Calculated properties

The (100) face of Au2 Sn2 Sr1 [P4/nmm, #129] (7.0 Å film) was studied in DFT (r2SCAN), where its calculated VBM–CBM gap equals 0.0 eV.